{"formula": "amorphous 3:1:1 indium-gallium-zinc oxide", "case": "H atom (neighbours In at 1.81 Å (which has 5 O), Zn at 1.82 Å (3 O); nearest O at 2.45 and 2.52 Å) at an O vacancy with one H 2.2 Å away (charge -1; as H on metal; the missing O was bonded to 2 In and 1 Zn; the metals nearest to the vacant site are In at 1.6 Å, Zn at 1.7 Å, In at 2.4 Å, Ga at 3.3 Å and In at 3.5 Å)", "xc": "r²SCAN", "remark": "such values missed their lab check, which had only other elements; a learned potential made the glass; it may ionize in a larger cell; metals trap two of the electrons, and in HSE06 such forms are almost never as stable as charge +1", "quadrupole coupling C_Q of ²H [MHz]": 0.041, "field-gradient asymmetry η": 0.64}
{"formula": "amorphous In-Ga-Zn oxide (In:Ga:Zn = 1:1:4)", "case": "H atom (neighbours Zn at 1.63 Å (which has 3 O), Ga at 1.85 Å (4 O); nearest O at 2.50 and 2.60 Å) at an O vacancy with one H 3.8 Å away (charge -1; as H on metal; the missing O was bonded to 1 In, 1 Ga and 2 Zn; the metals nearest to the vacant site are Zn at 1.6 Å, In at 1.6 Å, Zn at 2.1 Å, Zn at 2.4 Å and Ga at 2.9 Å)", "xc": "HSE06 on r²SCAN geometries", "remark": "such values missed their lab check, which had only other elements; a learned potential made the glass; it may ionize in a larger cell; metals trap two of the electrons, and in HSE06 such forms are almost never as stable as charge +1", "quadrupole coupling C_Q of ²H [MHz]": 0.051, "field-gradient asymmetry η": 0.68}